Calculated properties

At the DFT-r2SCAN level, ZrCuGa (P63/mmc, hexagonal) shows a L* (CIELAB colour) of 71, a CIE a* of 3, a CIE 1976 b* coordinate of 3 and a CIELAB chroma C* of 5. At the DFT-r2SCAN level, SrCa3Pd (Pm-3m, cubic) shows a V/N of 38.1 Å^3/atom. At the DFT-r2SCAN level, Sr2Mg16In (R3m, rhombohedral) shows a DOS(EF) of 0.42 per eV per atom. According to DFT-r2SCAN, NaLi2PS4 (I-42m) has a P–S nearest-neighbor distance of 2.05 Å, a Li–S nearest-neighbor distance of 2.44 Å and a Na–S nearest-neighbor distance of 2.97 Å. At the DFT-r2SCAN level, YBi3Mo2O12 (C2/c) shows an electron density-of-states effective mass of 5.6 mₑ, a NC (300 K) of 3.3e+20 cm^-3, an E_CB2 − E_CB1 of 0.00 eV, an effective mass of holes of 4.2 mₑ, a valence band DOS mass of 8.1 mₑ and an effective density of states for holes at room temperature of 5.8e+20 cm^-3. At the DFT-r2SCAN level, NiIrZn (I4mm, tetragonal) shows a Ni 3d orbital occupancy per atom of 8.8, a centre of gravity of the occupied Ni 3d states with respect to the Fermi energy of -2.17 eV, an Ir 5d orbital occupancy per atom of 8.1, a centre of gravity of the occupied Ir 5d states with respect to the Fermi energy of -3.32 eV, a Zn 3d orbital occupancy per atom of 10 and a centre of gravity of the occupied Zn 3d states with respect to the Fermi energy of -7.51 eV. At the r2SCAN+U level, ZnNi9O10 (P-1, triclinic) shows a bulk modulus B of 211 GPa. According to r2SCAN+rVV10, SrBi (C2/m, monoclinic) has a density of states at the Fermi level with spin-orbit coupling of 0.21 per eV per atom. At the DFT-r2SCAN level, NiMnSe2 (P-3m1, trigonal) shows an electron eff. mass (ab plane) of 0.49 mₑ and an electron effective mass along the c axis of 0.79 mₑ. According to r2SCAN+rVV10, CaNi (R-3m, rhombohedral) has a modulus of the nickel nuclear quadrupole coupling e²Qq/h of 16.5 MHz and a highest zero-field quadrupole resonance frequency of the Ni nuclei of 8.24 MHz. At the r2SCAN+rVV10 level, RbCuHfSe3 (P21/m, monoclinic) shows a Rb 4p orbital occupancy per atom of 6.0, a centroid of the occupied Rb 4p PDOS (E_VBM = 0) of -11.64 eV, a Cu 3d orbital occupancy per atom of 9.7, a centroid of the occupied Cu 3d PDOS (E_VBM = 0) of -2.44 eV, a Hf 5d orbital occupancy per atom of 2.7 and a Se 4p orbital occupancy per atom of 4.8. According to DFT-r2SCAN, Na5Tm4Si4O16F (I-4, tetragonal) has a K/G of 2.09, a longitudinal elastic wave velocity (vl) of 6.03 km s⁻¹, a sound velocity vT (shear mode) of 3.26 km s⁻¹, an average sound velocity of 3.64 km s⁻¹, a Debye temperature θD of 478 K and a minimal lattice thermal conductivity (k_min) of 1.4 W m-1 K-1. According to DFT-r2SCAN, Cs3TiOF5 (I4mm, tetragonal) has a Ti-site Vzz of -6.97 ×10²¹ V/m², a quadrupole asymmetry parameter for titanium of 0.00, a modulus of the titanium nuclear quadrupole coupling e²Qq/h of 41.6 MHz, a highest zero-field quadrupole resonance frequency of the Ti nuclei of 8.92 MHz, an O-site Vzz of -3.01 ×10²¹ V/m² and a quadrupole asymmetry parameter for oxygen of 0.00. At the DFT-r2SCAN level, CsK2HgF6 (P21/c, monoclinic) shows a Cs 5p orbital occupancy per atom of 5.9, a centroid of the occupied Cs 5p PDOS (E_VBM = 0) of -5.76 eV, a K 3p orbital occupancy per atom of 6.0, a centroid of the occupied K 3p PDOS (E_VBM = 0) of -10.68 eV, a Hg 5d orbital occupancy per atom of 9.5 and a centroid of the occupied Hg 5d PDOS (E_VBM = 0) of -5.07 eV. At the DFT-r2SCAN level, CaBi4O9 (P2/c) shows an elastic stiffness constant C11 of 137 GPa, an elastic stiffness constant C12 of 25.4 GPa, an elastic stiffness constant C13 of 63.6 GPa, an elastic stiffness constant C22 of 134 GPa, an elastic stiffness constant C23 of 60.8 GPa and an elastic stiffness constant C33 of 200 GPa. At the DFT-r2SCAN level, CaAgGe2O6 (C2/c, monoclinic) shows a magnetic moment per atom of 0.00 μB per atom.